First-principles data

Ba3Sr3P3ICl2 [Cm], -1.2% biaxial strain in the (001) plane by DFT-r2SCAN -> mean atomic volume 34.1 Å³/atom
rhombohedral TiAg<sub>3</sub>F<sub>7</sub> [R3m, no. 160], -1% [11-20] uniaxial strain by DFT-r2SCAN (remark: without LO-TO splitting) -> highest Γ-point phonon frequency 548 cm⁻¹
tetragonal Ni<sub>2</sub>PdPtSi<sub>2</sub> [P4mm, no. 99] by DFT-r2SCAN -> average DOS within approximately ±0.2 eV of the Fermi level 0.147 states/eV per atom
ZrOSe [P4/nmm] by DFT-r2SCAN -> bulk modulus B 151 GPa
tetragonal InAg<sub>2</sub>Au [I-4m2, no. 119] by optB88-vdW -> average DOS within approximately ±0.2 eV of the Fermi level 0.312 states/eV per atom, average Fermi velocity 11.99 10⁵ m/s
ReB2-type RuB<sub>2</sub> by r2SCAN+SOC -> enthalpy of formation -0.29 eV/atom
monoclinic AlInSc<sub>2</sub>N<sub>4</sub> [C2/m, no. 12], -2.4% strain along the [100] axis, no transverse cell relaxation by PET-MAD-S 1.6 (machine-learned potential) -> strain energy per atom 8.687 meV atom⁻¹, applied uniaxial stress (σ > 0 for tension) -10.77 GPa
triclinic BiLa<sub>3</sub>Sc<sub>4</sub>O<sub>12</sub> [P1, no. 1] by MACE-MPA-0 (machine-learned potential) -> mean atomic volume 13.8 Å³/atom
ScGe2InSe5 [P3m1] by r2SCAN+rVV10 -> average DOS within approximately ±0.2 eV of the Fermi level 0.275 states/eV per atom
B2 InPd, +1.5% [111] uniaxial strain by SOGGA -> average DOS within approximately ±0.2 eV of the Fermi level 0.336 states/eV per atom, average Fermi velocity 10.26 10⁵ m/s, strain energy per atom 1.651 meV atom⁻¹, applied uniaxial stress (σ > 0 for tension) 2.363 GPa
tetragonal In<sub>2</sub>AgCuS<sub>4</sub> [I-4, no. 82] by PET-OMat-S (machine-learned potential) -> enthalpy of formation -0.47 eV/atom
trigonal BeLiKTe<sub>2</sub> [P3m1, no. 156] by PET-OMAD-S+D3(BJ) (machine-learned potential) -> mean atomic volume 24.7 Å³/atom